Na substituting for Mg (next to 1 S and 3 Se) in MgCdSSe (space group Cm) (1 in 8) was studied in r²SCAN (remark: doubtful: the moment doesn't fit the electron count, so bands are partly filled on this k-mesh), where its theoretical widest gap near the Fermi level equals 1.897 eV and its theoretical gap between filled and empty levels equals 0.000 eV.

Ga7AlN8 (space group P3m1) was studied in ωB97X, where its theoretical widest gap near the Fermi level equals 8.426 eV and its theoretical gap between filled and empty levels equals 8.426 eV.